First-principles data

r2SCAN+rVV10 gives a top In atom (originally bonded to 5 O) carrying 3 tfac (the surface has 3 H on its O atoms; tfac = trifluoroacetylacetonate) on adsorbate-free In2O3(111) (bixbyite) (1.78 nm² slab cell) (remark: a state may be metastable; crowded by its periodic images) a Bader charge of the In atom of 2.00 e, a total Bader charge of the ligands of -2.26 e, an outward displacement of the In atom of 1.64 Å, a length of the In atom's shortest bond to the surface of 2.07 Å and a number of the In atom's remaining bonds to the surface of 2.